First-principles data

r2SCAN meta-GGA predicts that CuAg2Zn4 [C2/m] has a DOS at the Fermi level of 0.26 per eV per atom.
r2SCAN meta-GGA predicts that GdFeC₂ [Amm2] has a gadolinium 5d density of states at the Fermi energy per eV per gadolinium atom of 0.075, a gadolinium 4f density of states at the Fermi energy per eV per gadolinium atom of 0.006, an iron 3d density of states at the Fermi energy per eV per iron atom of 0.21 and a carbon 2p density of states at the Fermi energy per eV per carbon atom of 0.027.